Computed values

When B6Ge (R-3m) is calculated with PET-OMat-S (machine-learned potential), the G_VRH is 100.7 GPa, the E_Hill is 247.1 GPa, the single-crystal elastic constant C11 is 355.6 GPa, the single-crystal elastic constant C12 is 123.5 GPa, the single-crystal elastic constant C13 is 47.38 GPa and the single-crystal elastic constant C33 is 250.2 GPa.

We ran PET-MAD-S 1.6 (machine-learned potential) on Cs3LuBrCl5 (P1, no. 1) and found that its G_VRH is 4.60 GPa, its E_Hill is 12.40 GPa, its ν_H is 0.346, its polycrystalline longitudinal sound velocity is 2.328 km/s, its polycrystalline shear wave velocity is 1.130 km/s and its Θ_D (elastic) is 112.2 K.

When K2PbTiTe4 (P2/m) is calculated with SevenNet-0 (machine-learned potential), the G_VRH is 9.94 GPa, the E_Hill is 26.37 GPa, the ν_H is 0.327, the polycrystalline longitudinal sound velocity is 2.784 km/s, the polycrystalline shear wave velocity is 1.412 km/s and the Θ_D (elastic) is 143.9 K.

When Hg3SSe2 (Cmc21) is calculated with PET-OMat-S+D3(BJ) (machine-learned potential), the G_VRH is 13.06 GPa, the E_Hill is 36.00 GPa, the ν_H is 0.379, the polycrystalline longitudinal sound velocity is 2.940 km/s, the polycrystalline shear wave velocity is 1.299 km/s and the Θ_D (elastic) is 143.2 K.